DFT results

1. Al for Si in plane 5 (site 2, with 4 Si as neighbours) at a contact of amorphous Ti0.50Si0.50 on Si, sample 1: r2SCAN volume expansion caused by the dopant 1.25 Å³, energy remaining after the dopant is removed 0.00058 eV, unsigned residual change in volume following dopant removal 0.048 Å³
2. B-on-Si defect in atomic layer 2 (site 1, next to 4 Si atoms) of the Si/amorphous Ti$_{0.50}$Si$_{0.50}$ junction, sample 23: HSE06+SOC segregation energy E$_{seg}$ from the bulk -0.88 eV, electron barrier height shift 0.228 eV
3. C-doped Ru (10$\bar{1}$1) GB (substitutional, loose site): r2SCAN GB expansion e$_{GB}$ 0.644 Å, specific grain boundary resistance 0.837 fΩ m²
4. Σ27(115) CSL boundary in iridium with interstice 1 occupied by B, the loose-site host atom replaced by S and the tight-site host atom by Si: r2SCAN (VASP, on a learned potential's structure, cutoff ev: 450, mesh ang: 32) segregation energy per point defect -1.69 eV, GB energy -0.37 J/m²